DFT results

Crystal & Symmetry & System & Theory & Remark & Result \\
\hline
Sc-Ir-Ni compound Sc4Ir3Ni & I4/mmm & Ru_Ir (site 1 of 2), 1/12 substitution & r2SCAN+rVV10 & doubtful: it includes the strain energy of another functional's geometry & substitutional energy 0.89 eV \\
Ca5Zn4Ge (calcium zinc germanide) & P4/mmm & - & DFT-LDA & doubtful: it includes the strain energy of another functional's geometry & heat of formation -0.24 eV per atom \\
Ba3Ag2Zn4 & C2/m & - & r2SCAN meta-GGA & - & minimum nearest-neighbour distance 2.641 Å \\
CdHg2Te3 & Cc & (010) surface, 6.9 Å film & PBEsol+D3 & - & valence band maximum below the vacuum level 5.03 eV \\